Formula & Symmetry & Case & Functional & Deformation potential constant for holes [eV] \\
\hline
palladium dioxide (PdO$_{2}$) & No. 164 & temperature: 300, bands: hse06, carriers: holes, doping: 20 & strained cells' levels (r²SCAN, without spin-orbit coupling) & 1.3 \\
PbCu2O2 & C2/c & temperature: 600, bands: hse06, carriers: holes, doping: 19 & strained cells' levels (r²SCAN, without spin-orbit coupling) & 1.3 \\
Hg$_{2}$CdZnS$_{4}$ & No. 121 & temperature: 600, bands: hse06, carriers: holes, doping: 19 & strained cells' levels (r²SCAN, without spin-orbit coupling) & 2.5 \\
BaAu$_{2}$S$_{2}$ & No. 141 & temperature: 600, bands: hse06, carriers: holes, doping: 19 & strained cells' levels (r²SCAN, without spin-orbit coupling) & 0.7 \\